Calculated properties

wurtzite aluminium nitride, complex of a germanium dopant on an aluminum site and a germanium dopant on an aluminum site, charge -1, spin 1/2, about Cs symmetry, nucleus: N with 3 Al at 1.87 to 1.91 Å and 1 Ge at 2.01 Å, 2.01 Å from the atom with the most spin, mean of 2 alike by HSE06 hybrid DFT (remark: this charge is never the stable one) -> a_iso(¹⁴N) 63.3 MHz, ¹⁴N dipolar HFCC A_dip (A∥ = A_iso + 2A_dip) 4.64 MHz, ¹⁴N quadrupole coupling constant e²qQ/h 1.38 MHz, EFG asymmetry parameter η 0.14, Voronoi atomic spin population ρ 0.113 electrons, net s-electron spin within the atom's projector augmented-wave sphere 0.021 electrons